At the r²SCAN level, monoclinic TaRb3F7 (space group Cm, No. 8) shows an energy above hull (E_hull) of 86 meV/atom, a cohesive energy Ec of 4.67 eV per atom, a ρ of 4.42 g/cm^3 and a formation energy with SOC of -3.177 eV per atom.